Simulation summary

Compound & System & Functional & Shortest H–Co interatomic distance [Å] & Shortest H–Si interatomic distance [Å] & GB expansion along the plane normal, referenced to the clean GB [Å] \\
\hline
interstitial H at the Σ11 (113)[1-10] symmetric tilt grain boundary in fluorite CoSi2 & 2.13 solute atoms/nm² & DFT (r2SCAN) & 1.52 & 1.77 & 0.05 \\